Computed values

GGA-PBE run on Mg4ZnO5 (R-3m), Cu incorporated on the Zn sublattice (CuZn), 1 of 4 replaced finished: energy of substitution = 2.1 eV
GGA-PBEsol run on (11-20) CaAgAs surface (P6_3/mmc), 8.8 Å thick finished: CBM depth below vacuum = 3.8 eV